V$_2$WSi$_6$ (C222, #21), (001) surface plane, 19.1 Å thick by HISS (remark: doubtful: it includes the strain energy of another functional's geometry) => surface formation energy 2.46 J m-2
NiAu6Cu5 (Immm), (001) surface, 17.9 Å film by DFT (r2SCAN) => average DOS within approximately ±0.2 eV of the Fermi level 0.332 states/eV per atom
SrFeRuO$_6$ (P312, #149) by PBEsol+U (remark: doubtful: the cell isn't fully relaxed) => net magnetic moment μ 0.45 Bohr magnetons per atom
Sr$_3$CaRu$_2$O$_9$ (P2$_1$/c, #14), Ba$_{\mathrm{Sr}}$ defect (site 3 of 3), substituted fraction x = 1/12 by r2SCAN0 (remark: not the ground state) => computed largest energy gap near the Fermi level 3.207 eV, computed E$_{LUMO}$ − E$_{HOMO}$ 3.207 eV, net spin magnetic moment per cell 24 μ_B, largest on-site spin moment 1.817 μ_B